Computed values

Calculations on one CH4 molecule on free-standing graphene with a ten-atom hole (two fused rings) whose 8 rim atoms each carry one H with RPBE-D3(0) on r²SCAN+rVV10 geometries (remark: r2SCAN+rVV10 missed its lab check on the few such cases measured) yield an adsorption energy (in its physisorption well, negative if bound) of -0.174 eV.

Calculations on nitrogen trapped by the aluminum vacancy in intermetallic AuAl2 in Fm-3m with r²SCAN+rVV10 on rescaled r²SCAN geometries (remark: not checked against measurements) yield a log10 of the vacancies per host atom needed to trap half of the N (100 °C) of -19.3, a log10 of the vacancies per host atom needed to trap half of the N (400 °C) of -10.7 and a log10 of the vacancies per host atom needed to trap half of the N (800 °C) of -6.6.

Calculations on wz-Al0.67Sc0.33N with a cation-site B concentration of 8.33% ((0001) film at -2% biaxial strain, one quasi-random Al28Sc16B4N48 cell, uniform polarization reversal through the layered hexagonal structure) with PBEsol (remark: the same calculation in r2SCAN+rVV10 missed its lab check; real films switch at far lower fields) yield an intrinsic coercive field from the path's steepest slope (forward) of 22.9 MV/cm and an intrinsic coercive field from the path's steepest slope (backward) of 38.6 MV/cm.

With RPBE on r²SCAN geometries, we obtain for slip by [100] on (001) in CoSi2 in Fm-3m (between atomic planes 1.30 Å apart, under 2% tensile biaxial strain in the plane) (remark: not checked against measurements) a unstable stacking fault energy (relaxed only along the normal) of 1620 mJ/m².